DFT results

[r2SCAN + T-matrix and Boltzmann transport] wurtzite GaN [P63mc], Ta on Ga's site, charge +2, no free-carrier scattering, 1e20 defects/cm³, averaged over directions (remark: this method missed its lab check on dopants that give free carriers; the defect's scattering is probably a little low): κph at 300 K for a 20 nm phonon-boundary scattering length = 15.8 W m⁻¹ K⁻¹, κph at 300 K for a 100 nm phonon-boundary scattering length = 32.7 W m⁻¹ K⁻¹, κph at 300 K for a 1000 nm phonon-boundary scattering length = 57.2 W m⁻¹ K⁻¹
[PBEsol (partly with r2SCAN force constants) + T-matrix and Boltzmann transport] 4H-SiC [P63mc], Hf on C's site, 4H polytype, hexagonal (h) C site, neutral, Hf relaxed off the site, like an interstitial beside a vacancy, averaged over directions (remark: the same calculation in r2SCAN missed its lab check; rough, as it's largely extrapolated to long waves; from a small supercell, whose images affect the defect strongly; rough, as it relaxed to another structure than r2SCAN's; that move may be an artifact of one k-point; rough, as its distortion may be an artifact of one k-point): κL at 300 K with 1 × 10²¹ defects/cm³ = 20.9 W m⁻¹ K⁻¹
[HSE06 (partly with r2SCAN force constants) + T-matrix and Boltzmann transport] AlN, point defect H_i, charge -1, no free-carrier scattering, 1e20 defects/cm³ (remark: the same calculation in r2SCAN missed its lab check on dopants that give free carriers; the defect's scattering is probably a little low): phonon thermal conductivity normal to the c-axis at 300 K = 266 W m⁻¹ K⁻¹, c-axis lattice thermal conductivity κL at 300 K = 254 W m⁻¹ K⁻¹
[PBEsol (partly with r2SCAN force constants) + T-matrix and Boltzmann transport] zinc-blende GaAs [F-43m], Cu on Ga's site, charge -2, no free-carrier scattering (remark: the same calculation in r2SCAN missed its lab check on dopants that give free carriers; the defect's scattering is probably a little low; the change in the bonds probably reaches beyond the atoms calculated): lattice thermal conductivity at 300 K for a defect concentration of 1 × 10¹⁷ cm⁻³ = 35.9 W m⁻¹ K⁻¹, kL (300 K, defect conc. 1e18 cm⁻³) = 35.9 W m⁻¹ K⁻¹, phonon contribution to the thermal conductivity at 300 K with 1 × 10¹⁹ defects per cm³ = 35.1 W m⁻¹ K⁻¹, κph (T = 300 K, N_def = 1 × 10²⁰ cm⁻³) = 30.2 W m⁻¹ K⁻¹, κL at 300 K with 1 × 10²¹ defects/cm³ = 18.2 W m⁻¹ K⁻¹
[HSE06 (partly with r2SCAN force constants) + T-matrix and Boltzmann transport] alpha-Al2O3, point defect K_Al, charge -2, K relaxed off the site, no free-carrier scattering, 1e20 defects/cm³, averaged over directions (remark: the same calculation in r2SCAN missed its lab check on dopants that give free carriers; the defect's scattering is probably a little low): lattice thermal conductivity at 300 K with defect scattering from force-constant changes only = 28.9 W m⁻¹ K⁻¹
[r2SCAN + T-matrix and Boltzmann transport] cubic BAs [F-43m], interstitial Fe, neutral, 2 unpaired electrons, 1e20 defects/cm³ (remark: this method missed its lab check; leaves out scattering by the defect's spin or reorientation): κ_lat at 300 K with defect-induced IFC changes alone (defect mass set to zero) = 176 W m⁻¹ K⁻¹
[PBEsol (partly with r2SCAN force constants) + T-matrix and Boltzmann transport] baddeleyite-type HfO2, point defect P_O, threefold O site, charge +5, P relaxed off the site, like an interstitial beside a vacancy, no free-carrier scattering, averaged over directions (remark: the same calculation in r2SCAN missed its lab check on dopants that give free carriers; the defect's scattering is probably a little low; the host's anharmonic force constants fit less well than usual): lattice thermal conductivity at 300 K for a defect concentration of 1 × 10¹⁷ cm⁻³ = 13.1 W m⁻¹ K⁻¹, kL (300 K, defect conc. 1e18 cm⁻³) = 13.0 W m⁻¹ K⁻¹, phonon contribution to the thermal conductivity at 300 K with 1 × 10¹⁹ defects per cm³ = 12.3 W m⁻¹ K⁻¹, κph (T = 300 K, N_def = 1 × 10²⁰ cm⁻³) = 8.68 W m⁻¹ K⁻¹, κL at 300 K with 1 × 10²¹ defects/cm³ = 3.96 W m⁻¹ K⁻¹
[r2SCAN + T-matrix and Boltzmann transport] cubic diamond (C), point defect Cl_C, charge -1, 2 unpaired electrons, no free-carrier scattering, 1e20 defects/cm³ (remark: this method missed its lab check on dopants that give free carriers; leaves out scattering by the defect's spin or reorientation): κph at 300 K for a 20 nm phonon-boundary scattering length = 58.2 W m⁻¹ K⁻¹, κph at 300 K for a 100 nm phonon-boundary scattering length = 142 W m⁻¹ K⁻¹, κph at 300 K for a 1000 nm phonon-boundary scattering length = 263 W m⁻¹ K⁻¹
[PBEsol (partly with r2SCAN force constants) + T-matrix and Boltzmann transport] MgO [Fm-3m], S on O's site, neutral, 1e20 defects/cm³ (remark: the same calculation in r2SCAN missed its lab check): κL (300 K, defect mass perturbation only) = 51.3 W m⁻¹ K⁻¹, lattice thermal conductivity at 300 K with defect scattering from force-constant changes only = 42.1 W m⁻¹ K⁻¹
[r2SCAN + T-matrix and Boltzmann transport] ZnInGaO4 [R3m], Ge on Ga's site, ordered model, charge +1, no free-carrier scattering, 1e20 defects/cm³ (remark: this method missed its lab check on dopants that give free carriers; the defect's scattering is probably a little low; the real, disordered material conducts heat much less well): phonon thermal conductivity normal to the c-axis at 300 K = 26.7 W m⁻¹ K⁻¹, c-axis lattice thermal conductivity κL at 300 K = 19.4 W m⁻¹ K⁻¹
[HSE06 (partly with r2SCAN force constants) + T-matrix and Boltzmann transport] β-Ga2O3 [C2/m], Sb on Ga's site, octahedral Ga site, neutral, 1e20 defects/cm³, averaged over directions (remark: the same calculation in r2SCAN missed its lab check): κph at 300 K for a 20 nm phonon-boundary scattering length = 4.85 W m⁻¹ K⁻¹, κph at 300 K for a 100 nm phonon-boundary scattering length = 7.18 W m⁻¹ K⁻¹, κph at 300 K for a 1000 nm phonon-boundary scattering length = 10.3 W m⁻¹ K⁻¹
[PBEsol (partly with r2SCAN force constants) + T-matrix and Boltzmann transport] ZnO, point defect Be_Zn, neutral, 1e20 defects/cm³, averaged over directions (remark: the same calculation in r2SCAN missed its lab check): κph at 300 K for a 20 nm phonon-boundary scattering length = 9.05 W m⁻¹ K⁻¹, κph at 300 K for a 100 nm phonon-boundary scattering length = 17.0 W m⁻¹ K⁻¹, κph at 300 K for a 1000 nm phonon-boundary scattering length = 27.8 W m⁻¹ K⁻¹